Computed values

Fe₃LaO₆ (Iba2, No. 45) | r2SCAN, by a search for non-collinear orders | total magnetic moment allowing for noncollinear order: 0.54 μB per formula unit
Cu5MnSc6O13 (P-6m2) | r2SCAN+U, by a search for non-collinear orders | total magnetic moment allowing for noncollinear order: 0.00 μB per formula unit